1. InCrO2 (space group R-3m), +1% equibiaxial strain in (11-20): DFT (PBEsol) net moment 0.71 μB/atom
2. ordered In0.5Ga0.125Al0.375Sb (space group P-4m2): r2SCAN meta-GGA volume 32.1 Å³/atom
3. Y3InN (space group Pm-3m): DFT (PBEsol) density of states within about 0.2 eV of the Fermi level 0.379 states/eV per atom, shear modulus (Hill average) 70.08 GPa, Young's modulus (Hill average) 168.5 GPa, elastic constant C11 193.6 GPa, elastic constant C12 44.71 GPa, elastic constant C44 67.30 GPa
4. Hf2TaTiN2 (space group Amm2), keeping the Hf2ZrTiN2 lattice: HSE06 hybrid DFT calculated band gap 0.00 eV
5. Ru3As2 (space group P-3m1), keeping the Ru3P2 lattice: HSE06 hybrid DFT calculated band gap 0.00 eV
6. Rb3AuI2 (space group Immm): WC (remark: doubtful) mean electron mass 0.71 m_e
7. ScZn2SbO6 (space group R3), +1.2% [0001] uniaxial strain: r2SCAN meta-GGA (remark: without LO-TO splitting) top optical phonon 715 cm-1
8. perovskite KZnF3 (space group Pm-3m), +3% biaxial strain in the (001) plane: r2SCAN meta-GGA energy relative to the unstrained cell 9.996 meV/atom, mean in-plane stress, positive in tension 4.134 GPa
9. InO (space group I4/mmm): SCAN volume 18.1 Å³/atom
10. BaGa2O4 (space group P6322): DFT-LDA energy of formation -2.54 eV/atom
11. LaLu2F3At6 (space group Cm): BEEF-vdW energy of formation -2.29 eV/atom
12. LiTiRuP (space group F-43m): optPBE-vdW bulk modulus 158 GPa